Task: estimate the DFT (r2SCAN) result for the (001) surface of CaMoO4 (I41/a) (11.1 Å film).
Answer: surface energy 0.56 J/m2

Q: What does SevenNet-l3i5 (machine-learned potential) give for the (11-20) surface of Cu2GaAlO4 (P-3m1) (5.8 Å film)?
A: The surface energy is 0.92 J/m2.

Q: What does PET-OMat-S (machine-learned potential) give for a (101) slab of Ni2B (I4/mcm, tetragonal) (6.4 Å film)?
A: The surface energy is 2.28 J/m2.

Task: estimate the PET-OMat-S (machine-learned potential) result for a (11-20) slab of MnZnOS (P3m1, trigonal) (3.6 Å film).
Answer: surface energy 0.40 J/m2

Task: estimate the PET-OMat-S (machine-learned potential) result for a (110) slab of Ni (11.2 Å film).
Answer: surface energy 2.45 J/m2
When Ni (Fm-3m) is measured, the mean surface energy is 2.28 J/m² (crystal-vapor).

Task: estimate the MACE-MPA-0 (machine-learned potential) result for a (001) slab of CoPtGeSi (P21, monoclinic) (5.5 Å film).
Answer: surface energy 0.90 J/m2

Task: estimate the DFT (LDA) result for a (010) slab of Ti6C5N (C2/m, monoclinic) (13.5 Å film).
Answer: surface energy 4.27 J/m2

Q: What does DFT-PBE give for a (100) slab of InGa2P3 (Imm2, orthorhombic) (7.9 Å film) (remark: doubtful: it includes the strain energy of another functional's geometry)?
A: The surface energy is 0.65 J/m2.

Task: estimate the DFT-PBEsol result for a (0001) slab of Li3Ag (P63/mmc, hexagonal) (4.6 Å film).
Answer: surface energy 0.71 J/m2

Task: estimate the PET-MAD-S 1.6 (machine-learned potential) result for a (11-20) slab of Pb2TeS (R-3m, rhombohedral) (6.5 Å film).
Answer: surface energy 0.53 J/m2

Q: What does DFT-PBE give for the (100) surface of LiC (Immm) (9.1 Å film)?
A: The surface energy is 0.48 J/m2.

Task: estimate the revPBE result for the (100) surface of ZrO2 (Pca21) (10.6 Å film) (remark: doubtful: it includes the strain energy of another functional's geometry).
Answer: surface energy 0.98 J/m2
In the lab, ZrO2 (amorphous) shows a mean surface energy of 0.7 J/m² (surface enthalpy, derived from experimental data).

Task: estimate the SevenNet-l3i5 (machine-learned potential) result for a (010) slab of TiGeO4 (Cmmm, orthorhombic) (16.3 Å film).
Answer: surface energy 0.85 J/m2

Task: estimate the DFT-PBE result for a (11-20) slab of ZnSiP2 (P3m1, trigonal) (9.5 Å film).
Answer: surface energy 0.45 J/m2

Task: estimate the DFT-PBE result for the (110) surface of Pt (Fm-3m) (4.2 Å film).
Answer: surface energy 1.97 J/m2
Experimentally, Pt (Fm-3m) has a mean surface energy of 2.28 J/m² (solid at melting point).

Task: estimate the DFT-PBE result for the (001) surface of IrPt2 (Immm) (4.2 Å film).
Answer: surface energy 2.01 J/m2